At the HSE06 hybrid DFT level, niobium digermanide (space group I4/mmm) (ε<sub>biax</sub> = +1.5% in the (001) plane) shows an average volume per atom of 16.5 A^3/atom.
According to DFT (PBEsol), Pb4SSeTe2 (space group Imm2) has a formation energy of -0.41 eV/atom.
According to optB88-vdW, Cu<sub>2</sub>SnTe<sub>3</sub> (space group Imm2) (ε<sub>biax</sub> = +1% in the (010) plane) has a D(E) averaged from about 0.2 eV below to about 0.2 eV above E<sub>F</sub> of 0.223 states/eV per atom, an elastic strain energy of 1.675 meV per atom and a half-trace of the in-plane stress tensor (compression negative) of 0.776 GPa.
According to HSE06 hybrid DFT, Ta<sub>2</sub>W<sub>3</sub>Mo<sub>2</sub> (space group R-3m) has a D(E) averaged from about 0.2 eV below to about 0.2 eV above E<sub>F</sub> of 0.313 states/eV per atom.
According to DFT (PBEsol), MnFe<sub>5</sub>Ni<sub>6</sub> (space group Cmmm) has a lattice constant a of 3.497 angstrom, a unit cell dimension b of 10.51 angstrom, a lattice parameter c of 7.062 angstrom, a volumetric mass density of 8.783 g/cm^3 and an average nearest-neighbor distance ⟨d<sub>NN</sub>⟩ of 2.462 angstrom.
At the OFR2 level, MnFe<sub>8</sub>Ni<sub>3</sub> (space group Pmmm) shows a D(E) averaged from about 0.4 eV below to about 0.4 eV above E<sub>F</sub> of 0.872 states/eV per atom, a spin polarization ratio near the Fermi energy of -50.18 % and a largest on-site spin moment of 3.328 μ_B.
At the TPSSh level, Rb<sub>2</sub>Sn<sub>2</sub>PBi (space group P3m1) shows a calculated minimum direct energy gap of 0.278 eV.
According to DFT-LDA, silver aluminium selenide (space group P3m1) has an effective mass of electrons of 0.09 m_0.